Calculated properties

With PBEsol ΔSCF on r2SCAN+rVV10 geometries, we obtain for a surface Ru atom (bonded to H, 6 Al and 4 Ru, and to C of the adsorbate; 0.1 Å above the adsorbate-free surface's top heavy atom) beside intact adsorbed HCHO on pristine RuAl (110) facet (coverage 1.00 per nm²) (remark: its lab check passed, but had no case like this) a XPS chemical shift of Ru 3d5/2 from the substrate component of 0.20 eV.